IrRhZnAl (F-43m); PET-MAD-S 1.6 (machine-learned potential); Hill-averaged shear modulus G$_{H}$: 109.5 GPa; modulus of elasticity (Hill average): 277.5 GPa; elastic stiffness c11: 325.8 GPa; elastic stiffness c12: 134.7 GPa; elastic stiffness c44: 120.0 GPa; polycrystalline Poisson's ratio ν (Hill average): 0.267
trigonal Cu3 O1 (P-31m); GGA-PBEsol; intrinsic resistivity at 300 K: 26.1 uOhm cm
trigonal K3 O9 Sb1 Ta2 (P-3m1); MACE-MPA-0 (machine-learned potential); ΔE$_{f}$: -2.45 eV/atom
tetragonal Al2 In2 Sc1 Zr3 (I4mm); r²SCAN; density of states within about 0.4 eV of the Fermi energy: 0.697 states/eV per atom; highest Gamma-point phonon wavenumber of the calculated cell: 316.2 cm⁻¹; mixing enthalpy with respect to P4/mmm Zr$_{2}$InAl and P4/mmm Sc$_{2}$InAl: 12.50 meV atom⁻¹
hexagonal N1 Sc3 Zn1 (P6$_{3}$/m); vdW-DF3-opt1; density of states within about 0.2 eV of the Fermi energy: 0.520 states/eV per atom
orthorhombic Ag1 Cr1 O2 (Cmcm); DD-r2SCANH; largest single-site spin moment (m$_{max}$): 2.546 μ_B
trigonal Al3 Ga2 In1 Sb6 (P3m1), (11-20) plane strained biaxially by +1%; r2SCAN50; computed min. direct gap: 2.694 eV
trigonal Ag1 Cl6 Ge1 Tl1 (P312); AM05; ΔE$_{f}$: -0.72 eV/atom
RhAg2 (I4/mmm); HSE; lowest optical phonon frequency at Γ (imaginary shown as negative): 90.58 cm⁻¹
trigonal Hg3 Mg1 S4 (P3m1), +2.25% shear deformation between [1-100] and [0001]; GGA-PBEsol; strain energy: 0.527 meV atom⁻¹; shear component of the stress tensor: 0.305 GPa
trigonal In1 N3 Sc2 (P-3m1), (0001) plane strained biaxially by -1.2%; GGA-PBEsol; cell volume per atom: 11.4 Å³/atom
Ag3Sn4 (R-3m); SevenNet-l3i5 (machine-learned potential) (remark: without LO-TO splitting); highest phonon wavenumber at q = 0 (without LO–TO splitting): 147 cm⁻¹